Within r²SCAN molecular dynamics, the recoil ejection of W from the surface of H-modified W(110) (1.2 H nm⁻² added to the bare surface) (kick along the outward normal to W, 10 W-W and 1 W-H bonds to the surface, 1.10 Å below the highest atom, 0.85 nm² cell at 0 K, one trajectory at 11.1 eV recoil) is found to have a force on W at 16.19 fs (positive back toward the surface) of 3.54 eV/Å, a force on W at 31.59 fs (positive back toward the surface) of 3.05 eV/Å, a force on W at 49.19 fs (positive back toward the surface) of 3.81 eV/Å, a force on W at 71.19 fs (positive back toward the surface) of 3.47 eV/Å, a force on W at 95.39 fs (positive back toward the surface) of 2.66 eV/Å and a force on W at 125.19 fs (positive back toward the surface) of 1.95 eV/Å.